Computed values

Cu6ZnAl (space group No. 187) was studied in DFT (r2SCAN), where its formation enthalpy equals -0.14 eV per atom.
Within r2SCAN+rVV10, Cs2TaAt6 (space group No. 139) is found to have a formation enthalpy of -0.88 eV per atom.
RbAgHfF6 (space group P-31c) was studied in DFT (r2SCAN), where its formation enthalpy equals -3.21 eV per atom.
Ca3RhGa2 (space group Pnma) was studied in DFT (r2SCAN), where its formation enthalpy equals -0.54 eV per atom.
Within DFT (r2SCAN), Ti5VRh4 (space group No. 123) is found to have a formation enthalpy of -0.67 eV per atom.
Within DFT (r2SCAN), Ce3PdIn11 (space group No. 123) is found to have a formation enthalpy of -0.55 eV per atom.
Within DFT (r2SCAN), niobium diantimonide (NbSb2) (space group No. 140) is found to have a formation enthalpy of -0.22 eV per atom.
Within DFT (r2SCAN), MgSc2Se3 (space group No. 71) is found to have a formation enthalpy of -1.64 eV per atom.
TlAg2CaF8 (space group P2/m) was studied in DFT (r2SCAN), where its formation enthalpy equals -2.24 eV per atom.
Within DFT (r2SCAN), RaAu2F8 (space group I-4) is found to have a formation enthalpy of -2.09 eV per atom.
Within DFT (r2SCAN), Ba2Ir2As2N (space group No. 2) is found to have a formation enthalpy of -0.74 eV per atom.
ZrRh2Ag (space group P4/mmm) was studied in DFT (r2SCAN), where its formation enthalpy equals -0.53 eV per atom.
Within DFT (r2SCAN), CoNiPt14 (space group No. 38) is found to have a formation enthalpy of -0.02 eV per atom.
Within r2SCAN+rVV10, In2UBr4F2 (space group No. 12) is found to have a formation enthalpy of -1.84 eV per atom.
KNd2NbO6 (space group No. 12) was studied in DFT (r2SCAN), where its formation enthalpy equals -3.25 eV per atom.
Within DFT (r2SCAN), Sc12Ni6Te (space group No. 204) is found to have a formation enthalpy of -0.44 eV per atom.
Ni6S5 (space group No. 36) was studied in DFT (r2SCAN), where its formation enthalpy equals -0.40 eV per atom. In the lab, Ni6S5 (phase not stated) shows a formation enthalpy of -105.6 kcal/mol (298 K).
Within DFT (r2SCAN), Hf2NiSi2 (space group No. 127) is found to have a formation enthalpy of -0.78 eV per atom.
Within DFT (r2SCAN), GdCrS3 (space group No. 62) is found to have a formation enthalpy of -1.69 eV per atom.
Ca4Sb2S (space group No. 122) was studied in r2SCAN+rVV10, where its formation enthalpy equals -1.51 eV per atom.
Ba3Au3In8 (space group No. 71) was studied in DFT (r2SCAN), where its formation enthalpy equals -0.55 eV per atom.
Within DFT (r2SCAN), Pd2NiSi (space group No. 63) is found to have a formation enthalpy of -0.44 eV per atom.
Within r2SCAN+rVV10, Na3CeY3Se8 (space group R-3m) is found to have a formation enthalpy of -1.94 eV per atom.
Within DFT (r2SCAN), SrScPt2Ga2 (space group No. 164) is found to have a formation enthalpy of -1.05 eV per atom.